{"formula": "SnMoO5", "sg": "P21/m", "xc": "rev-vdW-DF2", "lattice constant a [Å]": 6.534, "lattice constant b [Å]": 3.881, "lattice constant c [Å]": 6.990, "density [g/cm³]": 5.524, "mean distance to the nearest neighbour [Å]": 1.879, "β of the conventional cell [°]": 91.72}